DFT results

- solid Zr(iPr-amd)2Cl2, molecular solid, space group: P21/c, formula units per primitive cell: 8: rev-vdW-DF2 average Zr–Cl bond length 2.448 angstrom, average Zr–N bond length 2.223 angstrom, closest approach of hydrogen atoms in different molecules 1.95 angstrom, shortest intermolecular chlorine–hydrogen contact distance 2.59 angstrom, shortest intermolecular carbon–hydrogen contact distance 2.60 angstrom
- Ge(110), with one H on each top Ge atom, etch step (*Ge)(*GeH)2Ge(OCH3) + H2O(g) → (*Ge)(*GeH)Ge(OCH3)(OH) + *GeH2 (H2O breaking the Ge-Ge chain bond), 1.36 nm² cell: transition-state theory on RPBE//r2SCAN+rVV10 (remark: r2SCAN+rVV10 missed its lab check on barriers) log₁₀ of the barrier-crossing rate (s⁻¹ per free site) from the gas phase at 25 °C and 1 Torr -38.0, log₁₀ of the barrier-crossing rate (s⁻¹ per free site) from the gas phase at 250 °C and 1 Torr -20.6, log₁₀ of the barrier-crossing rate (s⁻¹ per free site) from the gas phase at 600 °C and 1 Torr -11.3
- Ga adatom on single-layer 1T-HfS₂: transition-state theory on r2SCAN+rVV10 (remark: this method missed its lab check on barriers; may depend on the cell and k-mesh) hopping rate per path in the easiest direction at 25 °C 1.3e+10 s⁻¹, hopping rate per path in the easiest direction at 100 °C 3.3e+10 s⁻¹
- Hf(HF)(NH)F₃ on Hf/N-terminated HfN(100): rev-vdW-DF2 (remark: this method missed its lab check) formation energy ΔEf with respect to solid hafnium and gaseous HF, NH₃ and H₂ -9.59 eV